Computed values

clean Au(111) surface, surface Au atom (bonded to 9 Au, and to Cl of the adsorbate; level with the adsorbate-free surface's top heavy atom; one of 3 alike) beside the adsorbed product of the step TiCl4 → TiCl3* + Cl*, surface coverage 0.86 nm⁻²
functional: RPBE ΔSCF on r²SCAN+rVV10 geometries
remark: its lab check passed, but had no case like this; the real surface's full reconstruction is left out; the product may have lower forms
BE(Au 4f7/2) relative to the Fermi edge with single-line experimental calibration: 83.54 eV
ΔBE(Au 4f7/2) vs. the substrate peak: -0.40 eV